Calculated properties

According to optB88-vdW, Hf4SbAs3Bi4 [I4mm] (remark: doubtful: the cell and its end members may not have kept one structure) has an energy of mixing from HfAsBi and HfSbBi in the P4/nmm structure of 19.65 meV/atom.